Calculated properties

- Ga-Zn-O in the amorphous phase (Ga:Zn at. ratio 5:1), Ga atom (neighbours O at 1.75, 1.81, 1.96 and 2.07 Å; nearest metal Ga at 3.02 Å; 2.22 Å from the defect) at an O vacancy (charge +2; the missing O was bonded to 2 Ga and 2 Zn; nearest metals Ga at 2.2 Å, Ga at 2.4 Å, Zn at 2.5 Å, Zn at 2.8 Å and Ga at 3.4 Å): LAK ΔSCF on r2SCAN geometries (remark: not checked against measurements; a learned potential made the glass; without the cell's charged background, about 0.2 eV higher per unit of positive charge) core-level Ga 2p binding-energy shift (relative to its element's mean in the defect-free film) 0.80 eV
- aqueous equilibrium [In(H3SiO4)(H2O)5]²⁺ + H3SiO4⁻ ⇌ [In(H3SiO4)2(H2O)5]⁺, ligand, in any protonation state: silicate: ωB97M-V/SMD//B3LYP-D4 with 12 explicit outer waters (remark: this method missed its lab check; the method's mean absolute error on like measurements is 2.5 log units) log10 of the binding constant at 25 °C 5.6, standard Gibbs energy of reaction at 25 °C -31.9 kJ/mol
- La-doped wurtzite Zn0.67Mg0.33O with La on 8.33% of cation sites and charge-compensating vacancies on 4.17% of cation sites, stress-free, one quasi-random Zn26Mg16La4O48 cell, uniform polarization reversal through the layered hexagonal structure: r²SCAN (remark: not checked against measurements; includes an atom's hop to another site) spontaneous polarization (half the charge switched along c) 80.7 μC/cm²
- sinoite (Si2N2O), O-on-N antisite defect adjacent to Al incorporated on the Si sublattice (ON–AlSi), charge +1, spin 1/2, about C1 symmetry, nucleus: O with 2 Si at 1.61 to 1.64 Å, 2.72 Å from the atom with the most spin: r2SCAN on HSE06 geometries quadrupole coupling eQVzz/h of ¹⁷O -5.04 MHz, net spin on the atom (in its Voronoi cell) 0.032 electrons